When NbReO6 (P-1) is calculated with r2SCAN+rVV10, the density ρ is 6.30 g/cm^3, the signed distance to the hull of all other phases (positive above) is 100 meV per atom and the energy of cohesion is 6.10 eV/atom.
We ran r2SCAN meta-GGA on NaZr8TaC8Bi2 (R-3m) and found that its density ρ is 7.88 g/cm^3, its signed distance to the hull of all other phases (positive above) is 37 meV per atom, its energy of cohesion is 6.86 eV/atom and its total density of states (TDOS) at EF is 0.33 per eV per atom.
We ran r2SCAN meta-GGA on BeSe₇TeZn₇ (R3m) and found that its density ρ is 5.24 g/cm^3, its signed distance to the hull of all other phases (positive above) is 36 meV per atom and its energy of cohesion is 2.92 eV/atom.
We ran r2SCAN+rVV10 on CdHg₃K₈Te₄ (Pm3̄m) and found that its density ρ is 4.61 g/cm^3 and its energy of cohesion is 2.17 eV/atom.